DFT results

Q: What does r2SCAN-D4//ωB97X-D3(BJ) give for the gas-phase dissociative ionization e⁻ + BFI → BI + F⁺ + 2 e⁻ (remark: not checked against measurements)?
A: The thermochemical onset at 0 K is 23.51 eV.

Q: What does harmonic transition-state theory on rev-vdW-DF2 give for Al(CH$_{3}$)$_{3}$* + TaCl$_{5}$* -> Al(CH$_{3}$)$_{3}$Cl* + TaCl$_{4}$* on Al-terminated Al$_{3}$Ta (110) (remark: this method missed its lab check on barriers; the program warned about an electronic state; further bonds break past the saddle)?
A: The base-10 logarithm of the per-site reverse rate constant in s⁻¹ at 300 °C and unit coverages is 0.4.

Task: estimate the ωB97M-V//r2SCAN+rVV10 result for the reaction O-H* + O-SiH2(NHtBu)* → (O)2SiH2* + tBuNH2 (later ligand exchange; following O-H* + SiH2(NHtBu)2 → O-SiH2(NHtBu)* + tBuNH2; the grafted Si is bonded to one O of the surface) on OH-terminated amorphous InGaZnO$_{4}$ (6.9 OH/nm²) (cell cross-section 1.16 nm² parallel to the surface) (remark: r2SCAN+rVV10 missed its lab check on barriers; may be largely strain; one patch of a glass that a learned potential made; the saddle covers only part of the step).
Answer: activation energy 0.66 eV and reverse barrier from the adsorbed products 0.10 eV

Task: estimate the ωB97M-V//r2SCAN+rVV10 result for the reaction AsH2C(CH3)3(g) → AsHC(CH3)3* + H* (dissociative adsorption; AsHC(CH3)3 goes to the In atom and H to the P atom) at the two atoms of one dimer (bare In and bare P) on clean InP(001)-2×4 with mixed dimers (2.77 nm² cell) (remark: r2SCAN+rVV10 missed its lab check on barriers).
Answer: energy barrier measured from the adsorbed state 1.35 eV, energy of the transition state above the separated reactants 0.42 eV, reverse activation energy 1.60 eV and overall reaction barrier, maximum energy rise from any state to a subsequent state 1.35 eV

Task: estimate the PBEsol on HSE06 geometries result for a Fe substitutional on Hf (Fe$_{\mathrm{Hf}}$) in monoclinic hafnia (charge -1, spin 5/2, about C1 symmetry, nucleus: Fe with 6 O at 1.96 to 2.30 Å, part of the defect and with the most spin).
Answer: Voronoi atomic spin population ρ 4.055 electrons

Q: What does rev-vdW-DF2//PBE0-D3(BJ) give for the gas-phase reaction Al(acac)Cl2 → Al(CH3)Cl2 + CH3C(O)CHCO (acac: acetylacetonate) (remark: the same calculation in ωB97M-V missed its lab check on main-group barriers; the saddle lies below the separated products; a bond opens before this saddle, over an unknown barrier)?
A: The activation enthalpy ΔH‡ at 298 K, one step is 258.0 kJ/mol.

Task: estimate the DD-r2SCAN + one-dimensional multiphonon theory with HSE06 coupling result for a Cr substitutional on Al (Cr$_{\mathrm{Al}}$) in alpha-aluminum oxide (R-3c, No. 167) (total magnetic moment 1 μB for q = +2 and 2 μB for q = +1) (remark: the carrier changes its orbital on the way; such values missed their lab check badly, and real capture can be far faster).
Answer: direct multiphonon hole capture cross-section at 300 K, charge state +1 1.1e-20 cm²

Task: estimate the ωB97X-D3(BJ) result for gaseous Cr(OH)⁺ (quintet, cation of: hydroxochromium).
Answer: zero-point energy 0.328 eV

Q: What does PW6B95-D3(BJ)//ωB97X-D3(BJ) give for gas-phase ligand exchange between SnCl$_{2}$ and Zn(C$_{2}$H$_{5}$)$_{2}$ to form Sn(C$_{2}$H$_{5}$)Cl and Zn(C$_{2}$H$_{5}$)Cl (remark: not checked against measurements)?
A: The enthalpy of reaction at 298 K is -6.2 kJ/mol.

Task: estimate the HISS + one-dimensional multiphonon theory with HSE06 coupling result for a P substitutional on Si (P$_{\mathrm{Si}}$) in alpha-quartz silicon dioxide (P3$_{2}$21, No. 154) (spin magnetic moments of 1 and 0 μB in charge states 0 and -1, respectively, metastable in charge state 0) (remark: one charge is never the lowest (negative U); one vibration describes it poorly; such values missed their lab check badly, and real capture can be far faster).
Answer: direct nonradiative multiphonon electron capture cross section at T = 300 K, initial charge state 0 3.1e-14 cm²

Task: estimate the harmonic transition-state theory on optB88-vdW//rev-vdW-DF2 result for HF(a) + O(a) → OH(a) + F(a) on Cu(111) (remark: the same calculation in rev-vdW-DF2 missed its lab check on barriers; a lower minimum lies just before the saddle).
Answer: log10 k$_{fwd}$ (s⁻¹ per site, unit coverages) at 200 °C 13.0, log10 k$_{fwd}$ (s⁻¹ per site, unit coverages) at 300 °C 13.1 and log10 k$_{fwd}$ (s⁻¹ per site, unit coverages) at 400 °C 13.0

Task: estimate the r2SCAN+rVV10 result for the etch step (*Si)Si(OH)3 + H2O(g) + H2O(g) → *SiH + H2O(g) + Si(OH)4(g) (H2O breaking the last Si-Si back bond, with a second H2O as the proton's relay; once the site has reacted with 2 H2O) on (100)-oriented Si$_{0.5}$Ge$_{0.5}$ with a 2×1 surface whose dimer atoms each carry one H (Si–O = 1.63/1.64/1.65 Å and Si–Si = 2.36 Å at the reacting Si before scission of its 2.36 Å bond, 1.22 nm² supercell) (remark: may include the relief of strain in an etched pit; one random arrangement of the alloy).
Answer: r(Si–H) (newly formed bond, product) 1.49 Å

Task: estimate the harmonic transition-state theory on r2SCAN+rVV10//rev-vdW-DF2 result for Al(N(CH$_{3}$)$_{2}$)3* + RhF$_{6}$* → Al(N(CH$_{3}$)$_{2}$)3F* + RhF$_{5}$* on the Al/Rh-terminated RhAl(110) surface (remark: the same calculation in rev-vdW-DF2 missed its lab check on barriers; the path may rise further; only an estimate, as no saddle converged; further bonds break past the saddle).
Answer: base-10 logarithm of the per-site reverse rate constant in s⁻¹ at 300 °C and unit coverages -21.7

Task: estimate the PBEsol on HSE06 geometries result for a B substitutional on Si (B$_{\mathrm{Si}}$) in 4H-silicon carbide (4H polytype, charge 0, spin 1/2, on the hexagonal site of Si, about Cs symmetry, nucleus: C with 4 Si at 1.88 to 1.89 Å, 2.96 Å from the atom with the most spin).
Answer: A$_{iso}$(¹³C) 7.61 MHz, b(¹³C) (where A∥ = a + 2b) 4.56 MHz and Voronoi atomic spin population ρ 0.042 electrons

Q: What does r2SCAN give for an O atom (bonded to 5 In; 2.95 Å from the defect) at an O vacancy (charge 0; the missing O was bonded to 3 In; nearest metals In at 1.5 Å, In at 1.8 Å, In at 3.0 Å, In at 3.6 Å and In at 3.7 Å) in glassy In$_{2}$O$_{3}$ (remark: such values missed their lab check; a learned potential made the glass)?
A: The NQCC C_Q for ¹⁷O is -1.12 MHz and the asymmetry η$_{Q}$ of the quadrupole coupling tensor is 0.20.

Q: What does PBEsol give for the band of the bend of NH bonded to three Ga (12 modes per cell) on GaN(10-10), with one F on each top Ga and one H on each top N (cell covering 1.0 square nanometres) (remark: not checked against measurements; rough, from few k-points)?
A: The IR band intensity per simulation cell (sum over both field directions parallel to the surface) is 1600 km/mol.

Task: estimate the PBE0-D3(BJ)//ωB97X-D3(BJ) result for the gas-phase dissociative ionization e⁻ + Sn(OH)(acac) → Sn(acac) + OH⁺ + 2 e⁻ (acac: acetylacetonato) (remark: not checked against measurements).
Answer: thermochemical onset at 0 K 16.88 eV

Q: What does r2SCAN + defect scattering theory give for substitutional O (O_Al) in the off-centre configuration in Ni$_{5}$Al$_{3}$ (Cmmm, No. 65) (Al(2b) site, setting with a < b) (remark: not checked against measurements)?
A: The Δρ$_{0}$,avg/c in the dilute limit is 36.9 μΩ cm per at.%, the a-axis residual resistivity per atomic percent in the dilute limit is 29.1 μΩ cm per at.%, the dilute-limit defect resistivity per at.% for current along b is 52.0 μΩ cm per at.% and the Δρ$_{0}$,c per at.% in the dilute limit is 29.5 μΩ cm per at.%.

Task: estimate the r2SCAN+rVV10//rev-vdW-DF2 result for the elementary step CHCCHCHCC* → CHCCH* + CHCC* on Si-terminated IrSi(011) (b < a < c setting) (remark: not checked against measurements).
Answer: surface reaction energy ΔE, each adsorbate in its own cell 0.84 eV

Q: What does PBEsol give for an orthorhombic Hf$_{0.5}$Zr$_{0.5}$O$_{2}$ MIM capacitor with (111)-oriented TiN electrodes, 5.6 added O atoms per nm² and one Hf replaced by Ti (7-fold O-coordinated site in o-Hf$_{0.5}$Zr$_{0.5}$O$_{2}$, 3.0 Å from the outer electrode plane at interface 1, 6.3×10¹³ cm⁻²) (remark: one site in one model)?
A: The Bader electron transfer from the defect to the electrode is -0.37 and the QTAIM atomic charge of Ti is 1.75 e.

Q: What does harmonic transition-state theory on optB88-vdW//rev-vdW-DF2 give for the reaction TiH(N(CH3)2)2Cl* + H* → Ti(N(CH3)2)2Cl* + H2* on Al-terminated γ-TiAl(110) (remark: the same calculation in rev-vdW-DF2 missed its lab check on barriers; the saddle is only one stage's, and another may be higher; DFT didn't follow the whole path)?
A: The log10 k$_{fwd}$ (s⁻¹ per site, unit coverages) at 200 °C is -2.3, the log10 k$_{fwd}$ (s⁻¹ per site, unit coverages) at 300 °C is 0.2, the log10 k$_{fwd}$ (s⁻¹ per site, unit coverages) at 400 °C is 2.0 and the base-10 logarithm of the per-site reverse rate constant in s⁻¹ at 300 °C and unit coverages is 5.0.

Q: What does ωB97M-V//ωB97X-D3(BJ) give for gaseous Fe(CO)2 (name: dicarbonyliron) (remark: a ground state's spin is unsure; spin-contaminated)?
A: The contribution of carbon 2p atomic orbitals to the molecular orbital holding the excess electron in the relaxed anion is 64 %, the contribution of oxygen 2p atomic orbitals to the molecular orbital holding the excess electron in the relaxed anion is 22 %, the fraction of the relaxed anion's excess-electron orbital outside the occupied free-atom shells is 14 % and the r$_{rms}$ (added-electron orbital, anion at its optimized geometry) is 2.4 Å.

Task: estimate the scalar-relativistic r2SCAN result for a two-atom system of uncharged Pd and Sb in free space (spin treatment: unrestricted, state: lowest found).
Answer: excess of α over β electrons at an interatomic distance of 1 Å 1, excess of α over β electrons at an interatomic distance of 1.1 Å 1, excess of α over β electrons at an interatomic distance of 1.2 Å 3, excess of α over β electrons at an interatomic distance of 1.3 Å 3, excess of α over β electrons at an interatomic distance of 1.4 Å 3 and excess of α over β electrons at an interatomic distance of 1.5 Å 3

Task: estimate the r2SCAN+rVV10//rev-vdW-DF2 result for the reaction IrCl(CO)3(g) → Ir(s) + 1/2 Cl2(g) + 3 CO(g) (remark: this method missed its lab check, putting depositions too far uphill).
Answer: ΔE$_{el}$ for the reaction 2.98 eV, Gibbs free energy of reaction at 200 °C and 1 bar partial pressure of each gas 1.23 eV, Gibbs free energy of reaction at 300 °C and 1 bar partial pressure of each gas 0.90 eV and Gibbs free energy of reaction at 400 °C and 1 bar partial pressure of each gas 0.57 eV